DFT results

VSn₄ in I4̄2m, no. 121 | DFT (PBEsol) | volume per atom: 23.6 Å³/atom
Pd₅AuAgIn₅ in Cm, no. 8, under biaxial strain of -0.5% in the (100) plane | r2SCAN meta-GGA | volume per atom: 20.4 Å³/atom
In4Ga2P5As in P3m1, +3% uniaxial strain along [1-100] | r2SCAN meta-GGA | volume per atom: 24.7 Å³/atom
Pb₃SnSeSTe₂ in Cm, no. 8 | HSE06 hybrid DFT | volume per atom: 30.9 Å³/atom
Cu₆GeWSe₈ in F4̄3m, no. 216 | DFT (PBEsol) | volume per atom: 21.2 Å³/atom
CaHfN₂ in I4₁/amd, no. 141 | HSE06 hybrid DFT | volume per atom: 12.9 Å³/atom
NbNi₂Al₈ in Immm, no. 71, under biaxial strain of +1.5% in the (100) plane | DFT (PBEsol) | volume per atom: 15.0 Å³/atom
ScCuZnAl in F4̄3m, no. 216 | MACE-MPA-0 (machine-learned potential) | volume per atom: 15.5 Å³/atom
Bi2ScSbTe6 in Pm | DFT-LDA | volume per atom: 31.6 Å³/atom
SnGeSSe₃ in P3m1, no. 156, under biaxial strain of +0.8% in the (0001) plane | HSE06+D3 | volume per atom: 24.3 Å³/atom
W3SnSe8 in P-6m2 | GFN1-xTB (tight binding) (remark: doubtful: it relaxed to a cell whose proportions differ from the given one's by over 8%) | volume per atom: 19.0 Å³/atom
In₂AlGa₂P₄As in Cm, no. 8, +1.2% strain applied along the [100] axis | r2SCAN meta-GGA | volume per atom: 22.9 Å³/atom